First-principles data

Formula  Space group  System  Method  Remark  Result
SiH4 adsorbed on Si-terminated IrSi(011) (axes b < a < c) precovered with 4.4 PF3 per nm²  -  1.57 nm² cell  r2SCAN+rVV10//rev-vdW-DF2  the same calculation in rev-vdW-DF2 missed its lab check on clean surfaces; an adsorbed state may be short-lived  ΔE_ads relative to the clean surface (positive = weaker adsorption) 0.02 eV
rutile TiO2 with 1 C for Ti in 16 formula units  -  stress-free, space group Cm  r2SCAN+rVV10  not checked against measurements  O contribution to the valence band maximum 0.97; normalized projection of the CBM onto Ti atoms 0.95; normalized projection of the CBM onto O atoms 0.05
hydroxylated α-cristobalite SiO₂(101) (single silanols, 4.9 OH/nm²)  -  band of the antisymmetric deformation of CH3 bonded to Si (6 modes per cell) at the reacting site before the step O-SiMe3* + Si2Cl6 → O-Si(SiCl3)Cl2* + SiMe3Cl (earlier: SiMe3(NMe2) binds at O-H and loses NMe2 as HNMe2; SiCl3 = trichlorosilyl), 1.6 nm² cell  PBEsol  not checked against measurements  surface-normal component of the infrared intensity per cell 11 km/mol
a-In–Ga–Zn–O with cation ratio In:Ga:Zn = 10:1:1  -  In atom (bonded to 5 O at 2.09 to 2.24 Å), defect-free, quenched sample 6  r2SCAN with semicore states  such values missed their lab check, which had only other elements; a learned potential made the glass  quadrupole coupling constant C_Q of ¹¹⁵In 356 MHz
wz-ZnO:Na,Ga with 16.7% Na and 16.7% Ga as percentages of all cation sites  -  stress-free, one quasi-random Zn32Na8Ga8O48 cell, uniform polarization reversal through the layered hexagonal structure  PBEsol  the same calculation in r2SCAN+rVV10 missed its lab check; real films switch at far lower fields  intrinsic coercive field from max. dE/dP along the path, forward switching 15.8 MV/cm; E_c (intrinsic, max. path slope, backward) 15.8 MV/cm
clean 4H-SiC(11-20) surface  -  surface C atom (bonded to C and 3 Si; 0.1 Å above the adsorbate-free surface's top heavy atom) beside adsorbed atomic O, coverage 0.93 per nm²  r2SCAN ΔSCF on r2SCAN+rVV10 geometries  a bond of the surface opens  binding energy E_b of the carbon 1s level with respect to the vacuum level of the surface without adsorbates (calibrated to one measured line) 289.51 eV; binding energy offset of the carbon 1s photoemission peak from the substrate's own peak 1.70 eV; initial-state contribution to the C 1s core-level shift relative to the substrate peak 1.87 eV; relaxation contribution to the C 1s chemical shift with respect to the substrate peak -0.17 eV
bare tetragonal SrTiO3(001), TiO2-ended  -  ordered monolayer of the amine C18H39N (R-NH2 → RNH2*, R = octadecyl), 3.3 molecules per nm², 1 per cell  rev-vdW-DF2  this kind of calculation missed its lab check; such tilts were far too large  off-normal tilt of the molecular chains 54 °
a-In-Ga-O (cation ratio In:Ga = 1:2)  -  O atom (bonded to 1 In and 2 Ga; 3.81 Å from the defect) at an O vacancy (charge +2; the missing O was bonded to 1 In and 2 Ga; nearest metals Ga at 2.0 Å, Ga at 2.1 Å, In at 2.2 Å, Ga at 3.3 Å and Ga at 3.5 Å)  LAK on r2SCAN geometries  such values missed their lab check; a learned potential made the glass  nuclear quadrupole coupling constant C_Q of ¹⁷O 4.55 MHz
the reaction CH3CH2I* → CH3CHI* + H* on Mo(110) precovered with 10.7 O per nm²  -  1.12 nm² cell  rev-vdW-DF2  this method missed its lab check on clean surfaces' barriers; the layer has a lower arrangement that the search missed; the layer rearranges into a higher form than its reference, and a lower one may exist; the clean surface's value is doubtful; further bonds break past the saddle  coverage-induced shift of the transition-state energy from its clean-surface value, both relative to the gas phase 1.00 eV
otherwise H-terminated Si(111)  -  band of the antisymmetric Si-H stretch of SiH2 bonded to Cl and Si (one mode per cell) at the reacting site after the step SiH2Cl2(g) → SiH2Cl* + Cl* (at two neighbouring top atoms (bare Si and bare Si)), 1.2 nm² cell  r2SCAN+rVV10  the product may have lower forms  harmonic wavenumber 2224 1/cm; anharmonicity-corrected wavenumber (Morse model) 2146 1/cm; harmonic wavenumber with deuterium substituted for hydrogen 1606 1/cm
hydroxylated anatase-phase TiO₂ (001), terminal OH site density 4.7 per nm²  -  reaction O-H* + SiH2(NEt2)2 → O-SiH2(NEt2)* + HNEt2 (first ligand exchange), 1.28 nm² cell  rev-vdW-DF2//r2SCAN+rVV10  r2SCAN+rVV10 missed its lab check on barriers; a barrierless path may exist; a higher saddle may lie on the way; the saddle covers only a later part of the step; the saddle covers only part of the step  E_a,rev (from adsorbed products) 0.44 eV
ZrCl₄ on an AlN(0001) slab with 75% as many F as top Al atoms  -  coverage 1.00 per nm², intact  RPBE-D3//r2SCAN+rVV10  not checked against measurements; the slab has an unscreened polarization field; a bond of the surface opens  adsorption energy, negative when adsorption is favourable -2.83 eV
Y₂O₃  Ia-3  bixbyite-type structure, in tension along [100], other stresses relaxed  r2SCAN  -  strain energy at 15% tensile strain 173.8 meV atom⁻¹; strain energy at 17.5% tensile strain 238.3 meV atom⁻¹
rutile GeO2  P42/mnm  Hg on Ge's site, charge 0, spin 1, about D2h symmetry, nucleus: Ge with 6 O at 1.84 to 1.91 Å, 3.49 Å from the atom with the most spin, mean of 4 alike  PBEsol on HSE06 geometries  -  germanium-73 quadrupole coupling constant (QCC) 24.0 MHz; net unpaired spin inside the atomic Voronoi polyhedron 0.002 electrons
CaF₂(111)  -  reaction CaH* + F* + SiH4(g) → CaH2* + SiH3F(g) at a top Ca atom (originally bonded to 7 F), 1.52 nm² cell  r2SCAN+rVV10  not checked against measurements  energy of reaction for ligand uptake 1.39 eV
monoclinic HfO₂  P2₁/c  La–Nb defect pair (LaHf–NbHf), in its lowest form at each charge  r2SCAN  not checked against measurements  P_min (q = 0), lowest principal value of the elastic dipole tensor P_ij (P > 0 for expansion) 9.2 eV; P_2 (q = 0), elastic dipole tensor eigenvalue with P_1 ≤ P_2 ≤ P_3 (positive for expansion) 14.6 eV; elastic dipole tensor, max. principal value (q = 0, > 0 for expansion) 20.4 eV
β-phase PbF₂(111)  -  reaction PbCl2* → Pb vacancy + PbCl2(g) at a top Pb atom (originally bonded to 7 F), 1.35 nm² cell  HSE06-D3(BJ)//r2SCAN+rVV10  not checked against measurements; may include a rearrangement of the surface; the vacancy's form may be peculiar to r2SCAN+rVV10  ΔE_des of the etch product 2.93 eV
Sb on Ni's site in amorphous Ni50Zr50  -  mean over sites  r2SCAN  not checked against measurements; a learned potential made the glass; only 2 sites gave a value  site-substitution energy against elemental bulk Sb and Ni -0.26 eV
the reaction OC(O)CC(O)O* → CC(O)O* + CO2* on Pt(111)  -  -  r2SCAN+rVV10//rev-vdW-DF2  not checked against measurements  ΔE_r (each adsorbed species calculated separately) -0.86 eV
bare (111)-oriented aluminum surface  -  ordered monolayer of the carboxylic acid C7H6O2 (R-COOH → RCOO* + ½ H2, R = phenyl), 3.63 molecules per nm², 1 per cell  optB88-vdW on rev-vdW-DF2 geometries  not checked against measurements; noisy by about 0.05 eV  substrate work function before coating 4.23 eV
gas-phase reaction RuO(NH₂)₂F₂ + NH₃ → RuO(NH₂)₃F + HF  -  -  ωB97X-D3(BJ) (ωB97X-V for some structures)  -  Δ‡S at 298 K and 1 bar (singlet PES, referenced to separated reactants) -158.2 J/(mol K); ZPE correction to the singlet barrier height measured from the isolated reactants 2.2 kJ/mol
Co2(CO)6(HC≡CtBu) adsorbed on the clean Ir(111) surface  -  coverage 0.63 per nm², intact  rev-vdW-DF2  the same calculation in r2SCAN+rVV10 missed its lab check; partly dissociated, with a bond stretched by over 18%; at best metastable, as a reacted form is lower in r2SCAN+rVV10  adsorption energy, negative when adsorption is favourable -5.21 eV
Ag-substituted Pbca ZrO₂ (antipolar orthorhombic), Ag/(all cations) = 6.25%, compensating O vacancy site fraction = 4.69%  -  stress-free, one quasi-random Zr30Ag2O61 cell  HSE06 on r2SCAN+rVV10 geometries  not checked against measurements  computed band-gap energy (counting any defect levels) 3.99 eV
a-In-Ga-O (cation ratio In:Ga = 1:5)  -  O atom (bonded to 3 Ga; 2.66 Å from the defect) at an O vacancy holding one H (charge -1; as H on metal; the missing O was bonded to 1 In and 2 Ga; nearest metals Ga at 1.6 Å, Ga at 2.0 Å, In at 2.2 Å, Ga at 3.3 Å and Ga at 3.3 Å)  LAK on r2SCAN geometries  such values missed their lab check; a learned potential made the glass; metals trap two of the electrons, and in HSE06 such forms are almost never as stable as charge +1  nuclear quadrupole coupling constant C_Q of ¹⁷O 4.46 MHz
α-Al2O3  R-3c  interstitial Ta, net spin 0 μB at charge +3 and 1 μB at charge +2, in a metastable form at charge +2  HISS  one charge is never the lowest (negative U); it has rearranged away from the named sites; this method missed its lab check  transition level ε(+3/+2) measured from the VBM 6.04 eV; transition level ε(+3/+2) measured down from the CBM 3.40 eV
NH₂/NH-terminated a-Si₃N₄ with 5.2 HF/nm² adsorbed (rearranged structure)  -  reaction HF(g) → HF(surface, split or whole), 1.16 nm² cell  r2SCAN+rVV10  not checked against measurements; a rebuilt layer, which a real surface needn't reach; its edge-sharing tetrahedra may be unusually reactive; one patch of a glass that a learned potential made; the starting surface has a lower form  mean differential reaction energy over the coverage step from 3.4 per nm² to this coverage -1.31 eV
HF-induced splitting of Al(NH₂)₂(NH₃)-NHAl(NH₂)₂(NH₃) (AlN model cluster) at its Al–N bond with H₃O⁺ as co-reactant under aqueous conditions  -  3 further explicit waters, etchant at 1 mol/L, its parts already together, a path on which the metal first binds the new group  ωB97M-V/SMD//B3LYP-D4  this method missed its lab check; the change with temperature is unreliable; the metal has fewer neighbors than in many solids, so may react far more easily than its film; the metal may hold too few waters; ωB97M-V's barriers on metals are below measured ones; forms with a further bridge, which can be much lower, were left out  maximum Gibbs energy rise from the reactants or any minimum to a later transition state at 80 °C 73.3 kJ/mol; log10 of the pseudo-first-order Eyring rate constant per bond in s⁻¹ at 80 °C and 1 mol/L preassociated etchant 2.0
Ge(111), with one H on each top Ge atom  -  N atom (in C6H18HfN3; bonded to 2 C and Hf; one of 3 alike) of the adsorbed product of the step Ge-H* + Hf(NMe2)4 → Ge-Hf(NMe2)3* + HNMe2, coverage 0.80 per nm²  r2SCAN ΔSCF on r2SCAN+rVV10 geometries  not checked against measurements; the product may have lower forms  N 1s core-electron binding energy shift (ΔCEBE) relative to N coordinated by 2 C and one Hf in the free TDMAH molecule 0.08 eV; initial-state N 1s CLS vs N bonded to 2 C and Hf in Hf(NMe2)4(g) 1.42 eV; final-state contribution to the N 1s binding energy shift relative to N bonded to 2 C and Hf in gas-phase Hf(NMe2)4 -1.34 eV
hydroxylated wurtzite ZnO(0001), with 5.6 bridging OH per nm²  -  Cl atom (bonded to Zn of the surface) of reacted AlCl3 (split into AlCl2 (on O and Zn) and Cl (on Zn)), coverage 0.92 per nm²  r2SCAN on r2SCAN+rVV10 geometries  the slab has an unscreened polarization field; other products may be lower  ground-state Bader charge of Cl -0.68 e; Bader charge on Cl in the core-hole state, including the charge of the hole 0.02 e; number of electrons gained by the adsorbate on core-hole formation from Bader analysis, which overestimates the charge transfer 0.28
Ge dangling bond backed by two Si and one Ge near the interface of SiO₂ on relaxed Si₀.₇₅Ge₀.₂₅(001)  -  0.9 Å into the Si0.75Ge0.25 from interface 1, total charge 0, reaction: Ge-H → bare Ge + H in a nearby bond  RPBE  one path at one site in one model; the products have a lower arrangement; the same calculation in HSE06 missed its lab check  energy of the transition state relative to the final state 0.19 eV; energy difference between final and initial states, E_f − E_i 1.70 eV
gaseous Ti(NH2)3(NMe2)  -  name: triamido(dimethylamido)titanium  CCSD(T)//ωB97X-D3(BJ)  not checked against measurements  vertical ionization energy 8.26 eV; adiabatic ionization potential 7.29 eV; AEA 0.13 eV; anion VDE 0.69 eV
clean Ge(001)-(2×1) surface  -  reaction SiHCl3(g) → SiCl3* + H* (dissociative adsorption; SiCl3 goes to the Sn atom and H to the Ge atom) at neighbouring atoms of two dimers in one row (bare Ge and bare Sn), 2.56 nm² cell  r2SCAN+rVV10  -  difference in zero-point energy between the transition state and the adsorbed state -0.08 eV; ZPE correction to the apparent activation barrier, measured from the separated reactants -0.07 eV; zero-point energy correction to the adsorption energy before reaction 0.01 eV; ΔZPE of reaction (separated reactants → product) -0.01 eV